Computed values

Within DFT (r2SCAN), the (103) surface of KSn2I4Br (I4/mcm, tetragonal) is found to have a γ_surf of 0.09 J/m².
The (001) surface of Ag12Ge6OS12 (P1, triclinic) was studied in DFT (r2SCAN), where its γ_surf equals 0.35 J/m².
The (100) surface of VTc2Ga (Fm-3m) was studied in r2SCAN+rVV10, where its γ_surf equals 2.83 J/m².
Within DFT (r2SCAN), the (10-1) surface of Bi2Sn2O7 (Cc) is found to have a γ_surf of 1.15 J/m².